Computed values

[hybrid DFT (HSE06)] 2H-aluminum nitride, Au-for-Al substitution, charge +2, spin 1, about C3v symmetry, nucleus: Au with 4 N at 2.07 to 2.10 Å, part of the defect, 2.09 Å from the atom with the most spin (remark: transition-metal guests' couplings missed their lab check; the orbital term is left out, and may be large): A(¹⁹⁷Au) principal value (smallest in magnitude) = -85.1 MHz, intermediate-magnitude principal value of the ¹⁹⁷Au hyperfine tensor = -85.1 MHz, ¹⁹⁷Au principal hyperfine coupling constant of largest magnitude = -129 MHz, core-polarization term of ¹⁹⁷Au A_iso = -26.1 MHz
[PBEsol ΔSCF on r2SCAN+rVV10 geometries] p(2×2)-O/Ir(111) (0.25 ML, fcc hollow), C atom (bonded to 3 H and N; C-N 1.45 Å; one of 4 alike) of intact adsorbed ZrCp(NMe2)3, coverage 0.98 per nm² (remark: not checked against measurements; the hole is probably overscreened in this small cell; a charge-transfer final state, so the main line may lie higher): C 1s XPS chemical shift vs. C bonded to 3 H and N in gas-phase CpZr[N(CH3)2]3 (adsorbate-free surface work function added) = 0.29 eV
[r2SCAN with semicore states] amorphous mixed oxide of indium, gallium and zinc in the atomic proportions 2:3:1, O atom (bonded to 3 Ga at 1.83 to 1.96 Å), defect-free, quenched sample 3 (remark: such values missed their lab check; a learned potential made the glass): NQCC C_Q for ¹⁷O = 4.18 MHz
[PBEsol on HSE06 geometries] rock-salt magnesium oxide, defect pair of a Sc-for-Mg substitution and a Sc-for-Mg substitution, charge +1, spin 1/2, about D2h symmetry: total magnesium spin population = 0.05 electrons, total oxygen spin population = 0.19 electrons, total scandium spin population = 0.76 electrons
[rev-vdW-DF2//r2SCAN+rVV10] uncovered Cu₂O (111) crystal face, etch step CF4(g) → CF3 (near the surface, with no covalent bond to it) + F (on 1 Cu), with the surface's Cu-Cu and Cu-Cu formed (CF4 breaking its C-F bond), 1.24 nm² cell (remark: not checked against measurements; the surface is metastable, as it has a lower form): reactant adsorption energy (negative if bound) = -0.15 eV, product energy minus the sum of the isolated reactant energies = 1.46 eV
[transition-state theory on r2SCAN+rVV10 with PBEsol's prefactor] single adatom of Au at a step of type A (square microfacet) on Zr(0001) (remark: this method missed its lab check on barriers; the slab's magnetism may be an artefact): rate constant k(25 °C) per path for hops along the step's lower edge = 160000 s⁻¹, rate constant k(100 °C) per path for hops along the step's lower edge = 4.1e+06 s⁻¹, rate constant k(250 °C) per path for hops along the step's lower edge = 1.7e+08 s⁻¹, rate constant k(400 °C) per path for hops along the step's lower edge = 1.3e+09 s⁻¹
[rev-vdW-DF2] the reaction CH3CH(CH3)OH* → CH3CH(CH3)O* + H* on Mo(110) precovered with 1.1 PhMe per nm², 1.75 nm² cell (remark: this method missed its lab check on clean surfaces' barriers; any barrier to entering the layer is left out): TS energy vs. gas-phase reactant = -0.67 eV
[hybrid DFT (HSE06)] N_O with added H near the a-Al₂O₃/a-In₃GaZn₂O₈ interface, 6.9 Å into the amorphous In3GaZn2O8 from interface 1 (remark: one site in one model; includes a wider rearrangement of the stack; an unsure charge correction; its depth differs with its charge; not checked against measurements): E_b(H) at constant q = +5 (vs. free H atom, E_b > 0 means bound) = 3.95 eV, binding energy with respect to atomic H (positive = exothermic binding) at E_F = E_V of amorphous In₃GaZn₂O₈ = 5.55 eV, H binding energy with E_F at midgap of a-In₃GaZn₂O₈ (free-atom reference, positive = bound) = 4.42 eV
[HSE06 on r2SCAN+rVV10 geometries] PbTiO₃ with the perovskite structure, stress-free, space group P4mm (remark: not checked against measurements): calculated E_g = 2.97 eV
[DFT-PBEsol] OH-terminated α-cristobalite SiO₂(101) with 4.9 single Si-OH groups per nm², band of the Si-O stretch of OH bonded to Si (mixed with the bend of OH bonded to Si; the lower in wavenumber of 2 such; one mode per cell) at the reacting site after the step O-H* + MoCl5 → O-MoCl4* + HCl, 1.6 nm² cell (remark: such values missed their lab check in r2SCAN+rVV10; the product may have lower forms): vibrational frequency in the harmonic approximation = 908 cm-1
[DFT (r2SCAN)] MoSi2 [I4/mmm], H trapped at a vacancy of Si, H next to 1 Mo and 4 Si: Bader charge on H = -0.28 e, H Bader volume = 4.9 Å³
[LAK on r2SCAN geometries] In-Ga-O in the amorphous phase (In:Ga at. ratio 2:1), In atom (neighbours O at 2.11, 2.12, 2.14 and 2.36 Å; H at 1.78 Å; nearest metal Ga at 3.04 Å; 1.78 Å from the defect) at interstitial H (charge -1; as H on metal; nearest metals In at 1.8 Å, In at 2.0 Å, Ga at 2.4 Å, Ga at 3.3 Å and Ga at 3.6 Å) (remark: such values missed their lab check, which had only other elements; a learned potential made the glass; usually not the lowest form at this charge): ¹¹⁵In nuclear quadrupole coupling constant (C_Q) = -214 MHz, asymmetry parameter of the nuclear quadrupole interaction = 0.61
[r2SCAN ΔSCF on r2SCAN+rVV10 geometries] bare GaN(10-10), surface Ga atom (bonded to 3 N, and to O of the adsorbate; level with the adsorbate-free surface's top heavy atom) beside intact adsorbed O3, coverage 1.01 per nm² (remark: its lab check passed, but had no case like this; its calibration, in a metal, may not carry over; at best metastable, as a reacted form is lower): binding energy E_b of the gallium 2p3/2 level with respect to the vacuum level of the surface without adsorbates (calibrated to one measured line) = 1122.01 eV
[rev-vdW-DF2] reaction Co(acac)2* → Co(CH3C(O)CHC(CH2)O)(acac)* + H* on Si-terminated CoSi2(111) precovered with 6.1 Co per nm², 1.49 nm² cell, acac: acetylacetonate: length of the breaking C-H bond in the transition state = 1.50 Å, absolute value of the transition-state imaginary frequency, frozen slab = 717 cm-1, net charge on the adsorbate at the saddle point (Bader partitioning) = -0.83 e, ZPVE correction to the forward barrier height = -0.14 eV
[r2SCAN molecular dynamics] fluorinated rutile GeO2(110), with 5.6 terminal F and 5.6 bridging F per nm², recoil ejection of GeF from the surface, kick along the outward normal to the group GeF as a whole with ligands that it shared with its neighbours, which has 4 Ge-O, 1 Ge-F and 1 F-Ge bonds to the surface and whose Ge lies 1.96 Å below the highest atom, 1.07 nm² cell at 0 K, one trajectory after a recoil of 18.0 eV: polar ejection angle θ of GeF₂ at the moment of escape = 12 °, in-plane translational energy of GeF₂ on leaving the surface = 0.11 eV, internal kinetic energy E_kin,int of GeF₂ on clearing the surface = 0.85 eV, E_k(slab) when the GeF₂ gets clear of the surface = 2.70 eV, displacement of the most displaced slab atom as the departing GeF₂ clears the surface = 0.41 Å
[binary-encounter-Bethe (BEB) theory on G0W0 levels//ωB97X-D3(BJ)] gaseous VMe3, name: trimethylvanadium (remark: not checked against measurements): peak total electron-impact ionisation cross-section = 14.9 Å², energy of the electron-impact ionisation cross-section maximum = 71 eV
[DFT (r2SCAN)] ordered Hf₀.₅Zr₀.₅O₂ [Pc], defect pair of an O vacancy defect and a Ga-for-Hf substitution, on the O site with 2 Hf + 1 Zr neighbours at a mean 2.11 Å, net spin 1 μB at charge +2 and 0 μB at charge +1 (remark: one charge would lose its carrier to a band): generalized coordinate change ΔQ, charge states +2/+1 = 2.90 amu^½ Å, max. atomic displacement, +2/+1 = 0.22 Å
[RPBE//rev-vdW-DF2] reaction Ru(C6H6)(tmm)* → Ru(C6H6)* + tmm* on Ru(0001) precovered with 3.1 tmm per nm², 1.59 nm² cell, tmm: trimethylenemethane (remark: only an estimate, as no saddle converged): TS energy vs. gas-phase reactant = 7.77 eV
[ωB97M-V/SMD//B3LYP-D4] Int2 of Zr-O bond breaking in Zr(OH)₂F-OZr(OH)₃ by H₂O₂ in aqueous solution (cluster model of ZrO₂, O-O bond of the reagent kept), 3 further explicit waters, etchant at 1 mol/L, a path on which the metal first binds the new group; at this point: with the bond whole and a new group other than water on the metal: bond order (Wiberg) of the Zr–O linkage to the departing fragment = 0.91
[r2SCAN ΔSCF] amorphous InGaZnO₄ quenched at 3 K/ps, nearest metal to an H on metal at an O vacancy holding two H (charge 0) (remark: not checked against measurements; a learned potential made the glass; some sites include a lasting rearrangement of the glass): In 3d binding energy minus its mean over In atoms in the defect-free film, highest of 7 sites where the atom in question is In = 0.48 eV, 1-standard-deviation spread of the In 3d XPS chemical shift over the 7 sites at which that atom is indium = 0.31 eV
[DFT (r2SCAN)] In-Ga-O in the amorphous phase (In:Ga at. ratio 1:2), Ga atom (bonded to 4 O; 2.57 Å from the defect) at an O vacancy holding two H (charge 0; as two H on metals; the missing O was bonded to 3 Ga; nearest metals Ga at 1.9 Å, Ga at 2.3 Å, Ga at 2.4 Å, Ga at 2.9 Å and Ga at 3.0 Å) (remark: such values missed their lab check; a learned potential made the glass): C_Q (e²qQ/h) of ⁷¹Ga = -17.5 MHz, asymmetry parameter of the nuclear quadrupole interaction = 0.66
[DFT (r2SCAN)] monoclinic zirconia, K-for-Zr substitution: displacement of K from the lattice site in charge state +1 = 0.71 Å
[DD-PBE0 on r2SCAN geometries] Sr interstitial in a-Ta₂O₅, charge +2, Fermi level at mid-gap, mean over cells' lowest sites (remark: not checked against measurements; a learned potential made the glass): E_sol vs. isolated Sr atom = -7.69 eV
[r2SCAN ΔSCF on r2SCAN+rVV10 geometries] bare (110)-oriented tungsten surface, C atom (bonded to 3 C, and to W of the surface) of intact adsorbed Ru(EtCp)2, coverage 0.88 per nm² (remark: not checked against measurements; partly dissociated, with a bond stretched by over 18%): core-level C 1s binding-energy shift (relative to C bonded to 3 C and Ru in gaseous Ru(EtCp)2, after adding the adsorbate-free surface's work function) = -1.25 eV, initial-state part of the C 1s shift (relative to C bonded to 3 C and Ru in gaseous Ru(EtCp)2, after adding the adsorbate-free surface's work function) = 1.25 eV, final-state (screening) part of the C 1s shift (relative to C bonded to 3 C and Ru in gaseous Ru(EtCp)2, after adding the adsorbate-free surface's work function) = -2.50 eV
[LC-ωPBE-D3(BJ)/SMD//B3LYP-D4] aqueous Si(SiH₃)₃-H + OH⁻ reaction (Si-H cleavage, Si cluster model), 1 further explicit water, etchant at 1 mol/L, associative path (remark: this method missed its lab check; with so few waters the separated reactants lie too high, so the etchant seems too reactive): relative Gibbs energy of the pre-reactive complex (25 °C, separated reactants as zero) = 29.5 kJ mol⁻¹, Gibbs free energy change at 25 °C from the separated reactants to transition state 1 (Si-O bond-forming step) = 41.0 kJ mol⁻¹, Gibbs free energy of the intermediate (adduct) relative to the separated reactants at 25 °C = 22.6 kJ mol⁻¹, Gibbs free energy ΔG at 25 °C of the second transition state, in which the Si–H bond breaks and hydrogen is transferred, referenced to infinitely separated reactants = 57.8 kJ mol⁻¹, ΔG_PC relative to isolated reactants (T = 25 °C) = -51.6 kJ mol⁻¹
[ωB97M-V/SMD//B3LYP-D4] Hf–N hydrolysis step in wet etching of surface-oxidized hafnium nitride by aqueous acid (H₃O⁺ on the Hf(OH)₃-NHHf(OH)₃ cluster), 3 further explicit waters, etchant at 1 mol/L, hydrolysis (remark: this method missed its lab check; the vibrations don't confirm a saddle; includes the metal's uptake of water; the metal may hold too few waters; forms with a further bridge, which can be much lower, were left out): electronic energy change from isolated reactants to the transition state for hafnium–nitrogen bond cleavage = -219.4 kJ mol⁻¹
[ωB97M-V/C-PCM//B3LYP-D4] Si–Cl bond-breaking reaction of Si(SiH₃)₃–Cl, a cluster model for Si following halogen-based etching, with OH⁻(aq), 2 further explicit waters, etchant at 1 mol/L, direct path with no adduct (remark: this method missed its lab check; no saddle was found, so a constrained structure stands in for it): Gibbs free energy of the transition state (Si–O formation, Si–Cl cleavage and H transfer) relative to the separated reactants at 25 °C = 33.5 kJ mol⁻¹
[PBEsol on r2SCAN geometries] bare Si(100)-p(2×2) surface with asymmetric dimers, one impact of a neutral 25 eV Xe atom, incident along the normal, on a line that passes 1.79 Å from Si at the top and 0.84 Å from Si 1.4 Å below the top, slab at 0 K (remark: not checked against measurements; a longer run might end differently; not converged with the k-mesh; one trajectory, not a mean): E(relaxed slab) + E(departed species at rest) − E(initial slab) − E(free projectile) = 4.31 eV
[DFT (r2SCAN)] hexagonal molybdenum monocarbide [P-6m2], vacancy-mediated migration of Os, on C's site, paired with a vacancy of C: QTAIM charge of Os in the ground-state configuration = -0.44 e, magnetic moment of the osmium atom in the minimum-energy configuration = 0 μ_B, relaxation volume in the lowest-energy state = 12.0 Å³, shortest Os-C distance in the lowest-energy state = 2.35 Å, shortest Os-Mo distance in the lowest-energy state = 2.38 Å
[a mean-field microkinetic model on rev-vdW-DF2 (worse than guessing on published processes)] thermal ALD of ZrSi2 on Si-terminated ZrSi2(021) (axes c < a < b) from Zr(N(CH3)2)4, then SiHCl3, then H2, doses: 10 Pa for 2 s then 100 Pa for 10 s then 100 Pa for 10 s, with 5 s purges (remark: this model missed its lab check; growth from the precursor alone may be false; the model has no sink for the precursor's carbon, so any that stays limits growth; saturation is unsure, as dense layers rebuild the surface; no growth of ZrSi2, with solid C favoured; that may be false, as this functional puts deposition too far uphill; not yet steady): net Si gain per ALD cycle at a substrate temperature of 200 °C = 0.11 atoms/nm², net Zr gain per ALD cycle at a substrate temperature of 200 °C = 0.11 atoms/nm²
[ωB97M-V/C-PCM//B3LYP-D4] Si-N bond scission by aqueous HF in SiF₃-NHSiH₃ (a model cluster for Si3N4), 1 further explicit water, etchant at 1 mol/L, associative path (remark: this method missed its lab check): relative Gibbs energy of the pre-reactive complex (25 °C, separated reactants as zero) = 29.1 kJ mol⁻¹, Gibbs free energy difference ΔG at 25 °C of transition state 1 (Si-F formation accompanied by H transfer) with respect to the sum of the isolated reactants = 38.7 kJ mol⁻¹, ΔG of the first intermediate (adduct) vs. separated reactants at 25 °C = 44.8 kJ mol⁻¹, G_rel of the 2nd TS (H transfer, 25 °C, reference: reactants at infinite separation) = 64.5 kJ mol⁻¹, free energy of intermediate 2 (an adduct) with respect to the isolated reactants at 25 °C = -27.1 kJ mol⁻¹, ΔG‡ for Si-O bond formation via TS3 measured from the separated reactants at 25 °C = -18.7 kJ mol⁻¹
[r2SCAN-D4//ωB97X-D3(BJ)] gas-phase protolytic release of EtCpH from (EtCp)Rh(CO)2 by CH₃SH, leaving Rh(CH₃S)(CO)₂, EtCpH: 1-ethylcyclopentadiene (remark: the same calculation in ωB97M-V missed its lab check on transition metals' reaction enthalpies): heat of reaction ΔH at 298 K = 101.5 kJ mol⁻¹